According to DD-PBE0 on HSE06 geometries, the complex formed by Hf-site Nb and an O vacancy defect in monoclinic hafnium dioxide (space group #14) (q = -2, S = 1/2, 4-fold coordinated O site with a mean Hf–O distance of 2.20 Å, approximate C1 symmetry) has a total net spin on hafnium atoms of 0.00 electrons, a total net spin on niobium atoms of 0.80 electrons and a total net spin on oxygen atoms of 0.20 electrons. At the LAK ΔSCF on r2SCAN geometries level, an O atom (neighbours Ga at 1.85 Å (which has 3 O), Ga at 1.92 Å (4 O), Ga at 2.05 Å (5 O); 2.36 Å from the defect) at an O vacancy holding one H (charge +1; as H on metal; the missing O was bonded to 3 Ga; nearest metals Ga at 1.7 Å, Ga at 2.1 Å, Ga at 2.2 Å, Ga at 3.4 Å and Ga at 3.6 Å) in amorphous indium gallium oxide with an atomic In:Ga ratio of 1:5 (remark: not checked against measurements; a learned potential made the glass; the structure isn't a minimum in HSE06; without the cell's charged background, about 0.2 eV higher per unit of positive charge) shows a XPS chemical shift ΔEb of the O 1s level relative to its mean in the defect-free film of 0.36 eV. According to hybrid DFT (HSE06), Cr on Si's site in Si2N2O (space group Cmc21) (charge 0, spin 1, about C1 symmetry, nucleus: Si with 1 O at 1.62 Å and 3 N at 1.72 Å, 3.06 Å from the atom with the most spin) has a Voronoi spin population of the atom of 0.007 electrons, a Ns↑ − Ns↓ in the atom's PAW sphere of 0.002 electrons, a spin-up minus spin-down p occupation in the atom's PAW sphere of 0.004 electrons and a d-projected spin magnetization within the atom's PAW sphere of 0.001 electrons. At the ωB97X-D3(BJ) level, gaseous NbPhF4 (name: tetrafluoro(phenyl)niobium) shows a maximum bond angle θ(F-Nb-F) of 178 deg. According to PBEsol on HSE06 geometries, the complex formed by a single vacancy and F at an interstitial site in diamond-cubic germanium (space group #227) (at the measured lattice, charge -1, spin 1, about Cs symmetry, nucleus: Ge with 4 Ge at 2.45 to 2.50 Å, 2.5 Å from the atom with the most spin, mean of 2 alike) (remark: the ground state is unsure; probably depends on the cell's size; not a gapped ground state in this method) has a Voronoi spin population of the atom of 0.035 electrons. According to r2SCAN+rVV10//rev-vdW-DF2, the reaction CH3CH2OH* → CH3CHOH* + H* on Ru(0001) precovered with 1.3 hfac per nm² (1.59 nm² cell, hfac: hexafluoroacetylacetonate) (remark: the same calculation in rev-vdW-DF2 missed its lab check on clean surfaces' barriers; the clean surface's cell may differ in width) has a transition-state destabilization relative to the clean surface, both energies referenced to the gas (positive = less stable) of -0.28 eV. According to DFT (r2SCAN), vacancy-mediated vanadium diffusion in niobium disilicide (space group #180) (replacing niobium, with a niobium-site vacancy as its partner) has a QB(V, TS) from Bader charge analysis of 0.90 e, a transition-state vanadium magnetic moment of 0.01 μB, a relaxation volume ΔV_rel at the transition state of -2.1 Å^3 and a nearest vanadium-silicon distance at the transition state of 2.40 Å. At the ωB97M-V/C-PCM//B3LYP-D4 level, the aqueous oxidation of the Si-Ge bond of Si(GeH3)(OH)2-GeH3 (a cluster model of SiGe) by H2SO5 (3 further explicit waters, etchant at 1 mol/L, its parts already together, multistep oxidation) (remark: this method missed its lab check) shows a G(reactant complex) − G(separated reactants) at 25 °C of 11.6 kJ/mol, a free energy of TS1 (Si–O formation with H transfer) relative to the isolated reactants at 25 °C of 54.3 kJ/mol, a G(adduct intermediate) − G(separated reactants) at 25 °C of 52.6 kJ/mol, a ΔG of the second saddle point relative to separated reactants, Ge-O bond formation, Si-Ge and O-O bond rupture, 2 H transfers, 25 °C of 79.8 kJ/mol and a relative Gibbs energy of the post-reaction complex (25 °C, separated reactants as zero) of -467.1 kJ/mol. According to r2SCAN with HSE06 band edges, P-site Se in 3C-gallium(III) phosphide (μi = μi(pure element) for every species) (remark: not checked against measurements) has a formation energy (EF = Eg/2) of 0.17 eV and a defect charge state q (EF at midgap) of 1 e. According to hybrid DFT (HSE06), the complex formed by a N substitutional and a S substitutional in cubic diamond (carbon) (charge 0, spin 1/2, about Cs symmetry, nucleus: C with 3 C at 1.50 to 1.54 Å and 1 S at 1.68 Å, 1.68 Å from the atom with the most spin, mean of 2 alike) (remark: this charge is never the stable one) has an A(¹³C) principal value (smallest in magnitude) of 56.4 MHz, a principal ¹³C hyperfine coupling constant of intermediate magnitude of 58.0 MHz, a largest-magnitude principal component of the carbon-13 HFC tensor of 67.3 MHz and a core spin-polarisation contribution to the ¹³C Fermi contact term of -0.98 MHz. At the r2SCAN ΔSCF on HSE06 geometries level, an O atom (bonded to 2 Hf at 2.01 to 2.04 Å and 1 Zn at 2.08 Å; 4.9 Å from the defect's centre; 1.4 Å into the amorphous HfO2 from the interface) at an O vacancy (charge 0; 4.4 Å into the amorphous HfO2 from the interface) in a stack of a-HfO2/a-In3GaZn2O8 stack (remark: atoms' shifts narrowly missed their lab check; one small model of the interface) shows an oxygen 1s binding energy minus its average over the interior of the amorphous HfO2 lacking the defect of -0.70 eV. According to r2SCAN+rVV10, the band of the O-H stretch of hydrogen-bonded OH bonded to Sn (one mode per cell) at the reacting site after the step O-SnMe3* + H2O → O-SnMe2(OH)* + CH4 (earlier: SnMe4 binds at O-H and loses Me as CH4) on amorphous InGaZnO4 with 6.9 OH per nm² (1.2 nm² cell) (remark: one small patch, and a learned potential made the glass; the product may have lower forms) has an average interatomic distance in the bonds that stretch of 0.981 Å, a Cartesian force constant of the bonded pair projected onto the bond axis of 41.1 eV/Å² and a hydrogen-to-oxygen distance in the hydrogen bond of 1.83 Å. At the rev-vdW-DF2 level, Co/Si-terminated CoSi2(110) with adsorbed cyclo-C(CH2CH3)(SiI)CHCHCHCH shows a Bader charge on the adsorbate (net) of -0.90 e, a work function shift on adsorption at 1 adsorbate per 1.21 nm² of -0.72 eV and a highest harmonic vibrational frequency of the adsorbate of 3091 cm⁻¹. At the DFT (r2SCAN) level, GaAs (F-43m) with Sn on 3.12% of the As sites (6.9×10²⁰ cm⁻³) (periodic array of neutral dopants, at the undoped r2SCAN lattice, no spin-orbit coupling) (remark: the same calculation in HSE06 missed its lab check) shows an optical band gap widening of 0.232 eV. According to HSE06 ΔSCF, an O atom (bonded to 2 Si at 1.65 to 1.68 Å with an angle of 129°; 4.0 Å from the defect's centre; 0.1 Å into the Si from the interface) at a Si vacancy (charge -2; 3.4 Å into the Si from the interface) in a stack of model 3 of the SiO2/Si(001) interface (remark: atoms' shifts narrowly missed their lab check; one small model of the interface) has an O 1s binding energy shift with respect to the same atom without the defect of -1.27 eV. At the DFT (r2SCAN) level, an N dangling bond (backed by two Si) near the interface of Si3N4 on GaN(1-100) (3.4 Å into the amorphous Si3N4 from interface 2, total charge 0, reaction: N• + H2 → N-H + H) (remark: one path at one site in one model; the released atom ends up bonded, not free; more than one step, with one saddle converged; not checked against measurements) shows an Ea (forward) of 0.10 eV. At the DFT (r2SCAN) level, an O atom (bonded to 3 In and 1 Ga; 3.95 Å from the defect) at an O vacancy (charge +2; the missing O was bonded to 3 In; nearest metals In at 2.7 Å, In at 2.7 Å, Ga at 2.8 Å, In at 2.9 Å and In at 3.2 Å) in amorphous indium gallium oxide with an atomic In:Ga ratio of 1:1 (remark: such values missed their lab check; a learned potential made the glass; the sign means little, as η is near 1) shows a C_Q (e²qQ/h) of ¹⁷O of -1.75 MHz and an electric field gradient asymmetry parameter of 0.98. At the DD-r2SCAN level, O-site N in ordered Hf0.5Zr0.5O2 (space group #7) (before capture: O site, 2 Hf + 2 Zr at d̄ = 2.19 Å, after capturing an electron: O site, 2 Hf + 2 Zr at d̄ = 2.19 Å, M = 0 μB (q = +5), 1 μB (q = +4), metastable at q = +4) (remark: it has rearranged away from the named sites; one charge is never the lowest (negative U); an unsure charge correction; a lower structure may be missing) shows a charge-state transition level (5+/4+) referenced to the VBM of 4.22 eV and a charge-state transition level (5+/4+) under the CBM of 2.11 eV. At the DFT (PBEsol) level, Ag3Sn (space group #59) (D0ₐ-type (b < c < a), shear on the (010) plane in the [001] direction, all other stresses relaxed to zero) shows a true shear stress at a shear strain of 11.6% of 2.48 GPa, a true shear stress at a shear strain of 12.2% of 2.46 GPa, a true shear stress at a shear strain of 13.1% of 2.42 GPa and a true shear stress at a shear strain of 14% of 2.31 GPa. According to DFT (r2SCAN), Hf at the Σ17(410)[001] STGB in fcc Cu (areal solute density 1/0.79 nm⁻²) (remark: this method missed its lab check) has a segregation energy at the preferred site with respect to the substitutional position in bulk Cu (negative = exothermic) of -1.56 eV. At the DFT (r2SCAN) level, a Ga atom (with a share of the trapped electrons; neighbours O at 1.94, 1.95 and 1.95 Å; nearest metal Zn at 2.35 Å; 2.52 Å from the defect) at interstitial H (charge -1; as a hydroxyl; nearest metals Ga at 2.5 Å, Zn at 2.6 Å, Zn at 2.7 Å, Ga at 2.7 Å and Ga at 3.6 Å) in amorphous gallium zinc oxide with an atomic Ga:Zn ratio of 1:1 (remark: a learned potential made the glass; metals trap two of the electrons; includes a lasting rearrangement of the glass) shows a ns(defect) − ns(no defect) within the same atom's sphere of 0.14. At the rev-vdW-DF2 on r2SCAN+rVV10 geometries level, the reaction Si-O + HCl → Si-Cl + H-O of one molecule with one Si-O bond in amorphous SiO2 of low density (at one 1.64 Å bond picked for a low product, with the attacked Si bonded to 4 O, and the leaving O to 2 Si at an angle of 134° to the bond) (remark: barely checked against measurements; the glass is a bond-switching model; probably about 0.2 eV too low, to judge by coupled cluster on molecules) shows an energy of the activated complex relative to the free gas and the bare glass of 0.99 eV and an Ea (from the molecule's lowest state next to the bond) of 1.26 eV. At the rev-vdW-DF2 level, an ordered monolayer of the alcohol C8H18O (R-OH → RO* + ½ H2, R = octyl) on clean Ni(111) (3.85 × 10¹⁴ molecules/cm², 1 per cell) (remark: this kind of calculation missed its lab check; such changes were mostly too negative) shows a Φ_coated − Φ_uncoated of -1.93 eV. At the HSE06 on r2SCAN geometries level, an In atom (bonded to 5 O; 2.84 Å from the defect) at an O vacancy holding one H (charge +1; as H on metal; the missing O was bonded to 3 In and 1 Zn; nearest metals Zn at 1.9 Å, In at 2.1 Å, In at 2.2 Å, In at 2.8 Å and Zn at 3.0 Å) in a-InGaZnO (In:Ga:Zn = 5:1:3) (remark: such values missed their lab check, which had only other elements; a learned potential made the glass) shows a ¹¹⁵In quadrupole coupling C_Q (eQV_zz/h) of -357 MHz. According to HISS, Y-site Cu in cubic yttrium(III) oxide (space group #206) (Y site in a shell of 6 O, mean radius 2.28 Å, charge states +2 and +1 with net moments of 2 μB and 1 μB respectively) (remark: the same atoms are lower as another defect; the host also self-traps holes; such barriers missed their lab check, and real ones can be far lower) has a classical thermal barrier for hole capture from the 1D configuration-coordinate model, starting charge state +1 of 0.03 eV and a Marcus barrier height for hole trapping at the defect with charge +1 of 0.02 eV. At the hybrid DFT (HSE06) level, the complex formed by Zr-site La and an O vacancy defect in monoclinic zirconium oxide (charge 0, spin 1/2, on the O site with 3 Zr at a mean 2.09 Å, about C1 symmetry, nucleus: O with 3 Zr at 2.09 to 2.16 Å and 1 La at 3.13 Å, 4.63 Å from the atom with the most spin) shows a spin-up minus spin-down p occupation in the atom's PAW sphere of 0.008 electrons. At the r2SCAN molecular dynamics level, one impact of a neutral 25 eV Cl atom on Br-terminated Si(100)-(2×1) (one Br per dimer atom) (straight down the normal, aimed 0.93 Å off the Br atom sitting 2.1 Å above the top and 0.70 Å off the Si atom at the top, slab at 0 K, depth measured downward from the host's highest atom, negative above) (remark: one trajectory, not a mean) shows a kinetic energy of the impinging particle at a simulation time of 0.8 fs of 25.30 eV, a kinetic energy of the impinging particle at a simulation time of 6.1 fs of 25.35 eV, a kinetic energy of the impinging particle at a simulation time of 11.5 fs of 25.36 eV, a kinetic energy of the impinging particle at a simulation time of 16.9 fs of 24.25 eV, a kinetic energy of the impinging particle at a simulation time of 22.7 fs of 16.25 eV and a kinetic energy of the impinging particle at a simulation time of 25.8 fs of 10.86 eV. According to harmonic transition-state theory on rev-vdW-DF2, the reaction Rh(C2H4)2(acac)* + O* → Rh(CH3C(O)CHC(CH2)O)(C2H4)2* + OH* on Rh(100) (acac: acetylacetonate) (remark: this method missed its lab check on barriers) has a log₁₀(k1/s⁻¹), forward step, per site with θ = 1 for each adsorbed reactant, T = 200 °C of 3.6, a log₁₀(k1/s⁻¹), forward step, per site with θ = 1 for each adsorbed reactant, T = 300 °C of 5.1, a log₁₀(k1/s⁻¹), forward step, per site with θ = 1 for each adsorbed reactant, T = 400 °C of 6.2 and a log10 of the site-normalized backward rate constant in s⁻¹ at unit coverages, 300 °C of -0.6. At the PBEsol + harmonic transition-state theory on rescaled r2SCAN geometries and vibrations level, H migration by the interstitial mechanism in Ti2CN (space group I41/amd) (no tunneling, in the fastest direction, along [001], under 1 bar of H2, as if the solution stayed dilute and no compound formed) (remark: not checked against measurements) shows a base-10 logarithm of the permeability in atoms per meter per second at 100 °C of -6.1. At the optB86b-vdW on r2SCAN geometries level, vacancy-mediated Ti diffusion in dinickel silicide (space group #62) (replacing nickel, paired with a nickel vacancy, b the shortest and c the longest axis) (remark: the same calculation in r2SCAN missed its lab check) shows an activation energy of diffusion at a fixed vacancy concentration of 1.41 eV. At the r2SCAN on HSE06 geometries level, the complex formed by Mg-site B and Mg-site Ti in magnesia (space group #225) (charge +1, spin 1, about C1 symmetry, nucleus: Ti with 6 O at 2.08 to 2.25 Å, part of the defect and with the most spin) (remark: not checked against measurements) shows a CQ(⁴⁷Ti) of -19.9 MHz. At the rev-vdW-DF2 level, the band of the antisymmetric deformation of CH3 bonded to C (mixed with the scissor of CH2 bonded to C and Ru; C-C stretch of C bonded to three C and Ru; 6 modes per cell) at the reacting site after the step Ru(dmbd)(CO)3 → Ru(dmbd)(CO)2* + CO (dmbd = 2,3-dimethylbutadiene) on OH-terminated α-Al2O3(0001) with 15.3 bridging OH nm⁻² (1.4 nm² per periodic cell) (remark: such values missed their lab check in r2SCAN+rVV10; the product may have lower forms) shows an intensity-weighted mean harmonic frequency of 1453 cm⁻¹.